TlDySe2 (R-3m, rhombohedral) was studied in r2SCAN+rVV10, where its ab-plane hole mass equals 0.44 mₑ and its mh* (∥ c) equals 0.16 mₑ.